Calculated properties

According to r²SCAN+rVV10, ScCa2SbN4 [P2/c, No. 13] has a rigidity modulus of 115 GPa and a modulus of elasticity in tension of 279 GPa.

According to r2SCAN, CoNi2B3 (cobalt nickel boride) [Cmcm, No. 63] has an atomic volume of 8 Å3/atom.

At the r²SCAN+rVV10 level, Th11O12Te10 [I4/mmm, No. 139] shows a compression modulus of 75 GPa.

At the r2SCAN level, a (1 2 -1) slab of Pt14CuGe (platinum copper germanide) [P-1, No. 2] shows a work function of 5.6 eV.

At the r2SCAN level, intermetallic Pt3Ag2 [Cmcm, No. 63] shows an E_form of 0.0 eV atom⁻¹.

At the r²SCAN, against HSE06's band edges level, the H_i defect in Ta3ZrGa2LiO13 [P21, No. 4] shows a donor transition level below the conduction band minimum of 0.69 eV, an acceptor transition level relative to the valence band maximum of 4.43 eV, an energy separation between the deepest defect level and the nearest band edge of 0.69 eV and a formation energy of interstitial H⁺ with the Fermi level at the valence band maximum (H2 gas reference) of -2.91 eV.

At the RPBE level, the (11-2) surface of Mn3Ga4 [C2/m] shows a carbon adsorption energy calculated with the RPBE functional of 2.72 eV.

At the r²SCAN+rVV10 level, MgCs2Br2Cl2 [I4/mmm, No. 139] shows a calculated energy gap of 4.7 eV.

According to r2SCAN, Y3ZrO6 [R-3] has a ρ_calc of 5.21 g/cm³, an energy above the convex hull of competing phases of 88 meV per atom and a crystal binding energy relative to isolated atoms of 7.19 eV atom⁻¹.

According to r²SCAN+U, La2WMoO6 (lanthanum tungsten molybdenum oxide) [P21/c, No. 14] has a rigidity modulus of 65 GPa and a modulus of elasticity in tension of 173 GPa.

As measured, Sc2S3 (Fddd) has a density of 2.91 g/cm³. At the PBEsol level, scandium(III) sulfide [P-1, No. 2] shows a ρ_calc of 3.00 g/cm³ and an energy above the convex hull of competing phases of 32 meV per atom.

According to the study of adsorption in HSE06+D4 (starting from r²SCAN+rVV10's structures), the Y7Sb3Se6 (0001) surface [P-31m, No. 162] (slab: large) has a CO adsorption energy (HSE06+D4) of -0.57 eV.

At the r²SCAN+rVV10 level, the Sn3In8Zn4MoSb15Te (0 1 0) surface [Pm, No. 6] shows a surface energy per unit area of 0.6 J/m².

According to r²SCAN+rVV10, Bi3Se3S [P21/m, No. 11] has a ρ_calc of 7.49 g/cm³, an energy above the convex hull of competing phases of 101 meV per atom, a crystal binding energy relative to isolated atoms of 3.01 eV atom⁻¹ and a DOS(EF) of 0.37 per eV per atom.

At the r2SCAN level, BaCaTh2O6 (barium calcium thorium oxide) [P-3m1, No. 164] shows a ρ_calc of 7.37 g/cm³ and a crystal binding energy relative to isolated atoms of 6.78 eV atom⁻¹.

According to r2SCAN, Ta2B2Bi [Pmmn, No. 59] has an atomic volume of 16 Å3/atom.